DFT results

We ran r2SCAN+D4 on CON2S2 [P-1] and found that its volume is 17 Å^3/atom.

We ran r2SCAN+rVV10 on Ca₂C₃ [No. 12] and found that its volume is 14 Å^3/atom.